First-principles data

TiNbO4 [Pmma] by N12 → electronic density of states near the Fermi level (within about 0.4 eV) 0.580 states/eV per atom, spin polarization P close to the Fermi level 14.67 %, maximum site-projected spin moment 0.238 μ_B
TiPtTe4 [P-3m1], neutral Ti-site vacancy, 24-atom simulation cell by HSE06+D3(BJ) → electronic density of states near the Fermi level (within about 0.4 eV) 0.322 states/eV per atom
Co2HfSi2 [I4/mmm], Au substituting for Si, 1 in 10 by AM05 → electronic density of states near the Fermi level (within about 0.4 eV) 0.614 states/eV per atom
Nb14MoRh [P4/mmm], neutral Nb vacancy (site 2 of 5), 32-atom cell by mBEEF → electronic density of states near the Fermi level (within about 0.4 eV) 0.971 states/eV per atom
bcc Cr by r2SCAN+rVV10 → electronic density of states near the Fermi level (within about 0.4 eV) 0.676 states/eV per atom
L12 Ni3Al, Cu dopant on an Al site, 1/8 substitution by DFT-r2SCAN → electronic density of states near the Fermi level (within about 0.4 eV) 0.693 states/eV per atom, spin polarization P close to the Fermi level -52.69 %, total magnetic moment per cell 8.499 μ_B, maximum site-projected spin moment 0.421 μ_B
Ca2HfPt7P3 [I-4m2] by DFT-r2SCAN → electronic density of states near the Fermi level (within about 0.4 eV) 0.312 states/eV per atom
Y2Cu4SnGe3 [C222], Pt dopant on a Cu site (site 3 of 3), 1/12 substitution by DFT-PBEsol → electronic density of states near the Fermi level (within about 0.4 eV) 0.331 states/eV per atom